Simulation summary

| Compound | Space group | Case | Functional | Remark | Result |
|---|---|---|---|---|---|
| TaNi4Al5 | P4/mmm | - | HSE12s | - | D(E) averaged from about 0.2 eV below to about 0.2 eV above E_F 0.232 states/eV per atom |
| La3CoAlS7 | P63 | no spin | r2SCAN | - | volume per atom 22.4 Å³/atom |
| rhombohedral InNi3Sc4 | R-3m | - | HSE06 | - | calculated energy gap 0.00 eV |
| tetragonal ScLu2O2 | I4/mmm | - | HSE06 | - | volume per atom 22.0 Å³/atom |
| Ca2LaRuO6 | P-1 | - | M05-2X | - | net magnetization 0.30 Bohr magnetons per atom |
| orthorhombic Tl4Rh6NbTi | Cmmm | - | HISS+SOC | - | calculated energy gap 0.00 eV |
| orthorhombic FeLa3O6 | Cmc2_1 | - | PBE+U | - | net magnetization 0.50 Bohr magnetons per atom |
| SnCdSeTe | R3m | - | r²SCAN+rVV10 | - | enthalpy of formation -0.44 eV per atom |
| W2Ru7Pt | P3m1 | - | HSE06 | - | calculated energy gap 0.00 eV |
| monoclinic NiCo8Ru2 | C2/m | - | r2SCAN | - | net magnetization 1.65 Bohr magnetons per atom |
| monoclinic Zr3S3Se2Te | Cm | (001) plane strained biaxially by -3% | rev-vdW-DF2 | - | volume per atom 23.9 Å³/atom |
| orthorhombic Zn3AuSr4 | Pmm2 | (001) plane strained biaxially by -1% | HSE06 | - | volume per atom 31.7 Å³/atom |
| trigonal V4Se7S | P3m1 | ferromagnetic (0001) sheets with alternating magnetization | HSE06+D3(BJ) | doubtful: it includes the strain energy of another functional's geometry | relative energy vs. FM start 19.95 meV per V atom |
| orthorhombic Mg3SSe2 | Immm | - | MS0 | - | volume per atom 19.4 Å³/atom |
| IrNi4Ag | P3m1 | - | optB86b-vdW | - | D(E) averaged from about 0.2 eV below to about 0.2 eV above E_F 1.653 states/eV per atom; spin polarisation near the Fermi level -61.89 %; largest local spin magnetic moment μ_spin 0.675 μ_B |
| YW4Cu3O12 | Im-3 | on the lattice of YCr4Cu3O12 | r²SCAN+rVV10 | - | D(E) averaged from about 0.4 eV below to about 0.4 eV above E_F 0.377 states/eV per atom |